DFT results

When triclinic indium gold bismuth antimonide (In₃Au₆Bi₂Sb) in P1 is calculated with optB88-vdW (remark: doubtful: it includes the strain energy of another functional's geometry), the formation energy referenced to the Pm phases of InAu₂Sb and InAu₂Bi is 5.321 meV per atom.